First-principles data

AlTi(BO3)2 (space group R-3, no. 148) | r²SCAN+U | average sound velocity vm: 5.97 km/s | maximum sound velocity over all directions: 11.24 km/s | lowest elastic wave velocity along any direction: 4.31 km/s | Zac (polycrystalline): 36.0 MRayl | minimum lattice thermal conductivity at room temperature (Cahill model): 1.72 W/m·K
Cd2PI (space group I-42d, no. 122) | r2SCAN meta-GGA | average sound velocity vm: 1.71 km/s | maximum sound velocity over all directions: 3.39 km/s | lowest elastic wave velocity along any direction: 1.18 km/s | Zac (polycrystalline): 15.8 MRayl | minimum lattice thermal conductivity at room temperature (Cahill model): 0.34 W/m·K
CuMg5O6 (space group C2, no. 5) | r²SCAN+U | average sound velocity vm: 5.63 km/s | maximum sound velocity over all directions: 9.39 km/s | lowest elastic wave velocity along any direction: 4.21 km/s | Zac (polycrystalline): 36.0 MRayl | minimum lattice thermal conductivity at room temperature (Cahill model): 1.63 W/m·K
Na6Ni3Si34 (space group R-3m, no. 166) | r2SCAN meta-GGA (remark: metallic, and in good metals electrons carry most of the heat) | average sound velocity vm: 5.26 km/s | maximum sound velocity over all directions: 8.09 km/s | lowest elastic wave velocity along any direction: 4.66 km/s | Zac (polycrystalline): 21.3 MRayl | minimum lattice thermal conductivity at room temperature (Cahill model): 1.12 W/m·K
CaAl4O7 (space group C2/c) | r2SCAN meta-GGA | average sound velocity vm: 4.55 km/s | maximum sound velocity over all directions: 8.91 km/s | lowest elastic wave velocity along any direction: 3.19 km/s | Zac (polycrystalline): 23.4 MRayl | minimum lattice thermal conductivity at room temperature (Cahill model): 1.29 W/m·K
InGa3N4 (space group P-43m) | r2SCAN meta-GGA | average sound velocity vm: 4.17 km/s | maximum sound velocity over all directions: 7.42 km/s | lowest elastic wave velocity along any direction: 2.93 km/s | Zac (polycrystalline): 43.7 MRayl | minimum lattice thermal conductivity at room temperature (Cahill model): 1.22 W/m·K
CsRbInSb2 (space group Pnma, no. 62) | r²SCAN+rVV10 | average sound velocity vm: 1.31 km/s | maximum sound velocity over all directions: 2.45 km/s | lowest elastic wave velocity along any direction: 1.03 km/s | Zac (polycrystalline): 9.9 MRayl | minimum lattice thermal conductivity at room temperature (Cahill model): 0.20 W/m·K
Si5C2N4 (space group P31m, no. 157) | r2SCAN meta-GGA | average sound velocity vm: 7.74 km/s | maximum sound velocity over all directions: 12.29 km/s | lowest elastic wave velocity along any direction: 6.44 km/s | Zac (polycrystalline): 35.3 MRayl | minimum lattice thermal conductivity at room temperature (Cahill model): 1.68 W/m·K
TiPdPb (space group P-4m2, no. 115) | r2SCAN meta-GGA | average sound velocity vm: 2.16 km/s | maximum sound velocity over all directions: 4.30 km/s | lowest elastic wave velocity along any direction: 1.54 km/s | Zac (polycrystalline): 40.2 MRayl | minimum lattice thermal conductivity at room temperature (Cahill model): 0.56 W/m·K